Simulation summary

Task: estimate the evGW0@r²SCAN result for W$_{2}$MoSe$_{3}$STe$_{2}$ (#1) (P1 order with 46% unlike pairs).
Answer: calculated band gap 1.32 eV

Task: estimate the DFT-HSE06 result for Pd$_{8}$Tl (#139).
Answer: calculated band gap 0.00 eV